First-principles data

formula & symmetry & functional & characteristic Debye temperature Θ [K] & expt. \\
\hline
zinc-blende CdS & - & hybrid DFT (HSE06) & 227 & CdS (wurtzite, P63mc): Debye temperature 215 K (calorimetric, low-temperature limit) \\
CsCl-type TmCd & Pm-3m & r2SCANh & 221 & - \\
gamma-CuI & F4̄3m & HSEsol & 182 & Debye temperature 181 K (zincblende) \\